Formula & Space group & Case & Theory & Remark & Result \\
\hline
Pt6InSb & P4/mmm & - & TPSS & doubtful: it includes the strain energy of another functional's geometry & ΔH_f -0.32 eV per atom \\
TiWCo4 & F-43m & - & EAM (force field) & without LO-TO splitting & highest phonon wavenumber at q = 0 (without LO–TO splitting) 427 cm⁻¹ \\
PtPdSn2 & P-3m1 & - & GGA-PBE & - & elastic Debye temperature θ_D 219.4 K \\
InLiH2F2 & R3m & 8 GPa & GGA-PBEsol & - & volume change -11.82 % \\
In4NAs3 & Cmmm & - & GGA-PBE & - & lattice parameter a 8.079 angstrom; unit-cell edge length b 11.02 angstrom; c-axis length 3.793 angstrom; mass density 6.866 g/cm^3; nearest-neighbor distance averaged over all atoms 2.660 angstrom \\
ordered Sn0.2Si0.8 & R3m & (0001) biaxial strain, ε = -1.2% & SevenNet-0 (machine-learned potential) & - & V/N 22.5 Å3/atom \\
MnFeCo2Ni4 & Pmm2 & +2% [100] uniaxial strain & MEAM (force field) & - & E(ε) − E(0) 1.984 meV/atom; uniaxial stress (tension positive) 2.866 GPa \\
ZnSnO2 & P4mm & - & vdW-DF2 & without LO-TO splitting & highest phonon wavenumber at q = 0 (without LO–TO splitting) 472 cm⁻¹ \\